formula  space group  case  theory  result
Na2NiPd2  C2/m  -  DFT (r2SCAN)  electronic density of states near the Fermi level (within about 0.4 eV) 0.609 states/eV per atom; near-EF spin polarization -57.84 %; largest on-site spin moment 1.073 Bohr magnetons
BaCu3O4  Cmmm  -  DFT (LDA)  electronic density of states near the Fermi level (within about 0.4 eV) 0.380 states/eV per atom; largest on-site spin moment 0.000 Bohr magnetons
V3Mo3Al2C4  P3m1  -  DFT (LDA)  electronic density of states near the Fermi level (within about 0.4 eV) 0.654 states/eV per atom
HfTiTe6  Pm  -  HSE06+D3(BJ)  electronic density of states near the Fermi level (within about 0.4 eV) 0.213 states/eV per atom; max. Γ phonon freq. (computed cell) 280.0 cm^-1; alloy formation enthalpy from the P21/m parent compounds HfTe3 and TiTe3 7.194 meV/atom
La6N4SO  C2/m  -  DFT (r2SCAN)  electronic density of states near the Fermi level (within about 0.4 eV) 0.255 states/eV per atom
Zr4Ta4AgAu3  I4mm  -  r2SCAN+D3(BJ)-ATM  electronic density of states near the Fermi level (within about 0.4 eV) 0.781 states/eV per atom
Ta4Pt  C2/m  -  hybrid DFT (HSE06)  electronic density of states near the Fermi level (within about 0.4 eV) 0.629 states/eV per atom; polycrystalline shear modulus in the Voigt-Reuss-Hill approximation 81.18 GPa; Young's modulus E in the Hill approximation 217.2 GPa; max. Γ phonon freq. (computed cell) 197.6 cm^-1; Poisson's ratio (Voigt–Reuss–Hill average) 0.338; polycrystalline P-wave velocity 4.331 km s⁻¹
Ta2Mo4CrWN4  I4mm  -  hybrid DFT (HSE06)  electronic density of states near the Fermi level (within about 0.4 eV) 0.187 states/eV per atom; near-EF spin polarization 6.32 %; largest on-site spin moment 2.960 Bohr magnetons
gamma2′-AuCd  -  -  hybrid DFT (HSE06)  electronic density of states near the Fermi level (within about 0.4 eV) 0.255 states/eV per atom; max. Γ phonon freq. (computed cell) 144.1 cm^-1
TiRu2RhAl2  P2/m  -  r2SCAN+D3(BJ)-ATM  electronic density of states near the Fermi level (within about 0.4 eV) 0.399 states/eV per atom
Mo2O3  R-3c  -  DFT (PBEsol)  electronic density of states near the Fermi level (within about 0.4 eV) 0.174 states/eV per atom
Mg2Lu3In  P-3m1  -  DFT (PBEsol)  electronic density of states near the Fermi level (within about 0.4 eV) 0.778 states/eV per atom; polycrystalline shear modulus in the Voigt-Reuss-Hill approximation 29.94 GPa; Young's modulus E in the Hill approximation 76.05 GPa; elastic tensor component C11 117.8 GPa; elastic tensor component C12 33.08 GPa; elastic tensor component C13 15.26 GPa
V4Mo3W  Fmmm  -  HSEsol  electronic density of states near the Fermi level (within about 0.4 eV) 0.722 states/eV per atom; max. Γ phonon freq. (computed cell) 319.3 cm^-1; alloy formation enthalpy from the Cmmm parent compounds VMo and VW 1.221 meV/atom
PbSi7C2Ge6  Imm2  +1.6% uniaxial strain along [001], other dimensions held  DFT (PBEsol)  electronic density of states near the Fermi level (within about 0.4 eV) 0.245 states/eV per atom; strain energy per atom 1.740 meV/atom; tension-positive uniaxial stress 1.835 GPa
Cu2Al3  P-3m1  -  HISS  electronic density of states near the Fermi level (within about 0.4 eV) 0.189 states/eV per atom; max. Γ phonon freq. (computed cell) 361.2 cm^-1
V2AlZn5  C222  -  PBEsol+SOC  electronic density of states near the Fermi level (within about 0.4 eV) 0.735 states/eV per atom; largest on-site spin moment 1.760 Bohr magnetons; largest single-atom μ_orb (magnitude) 0.029 Bohr magnetons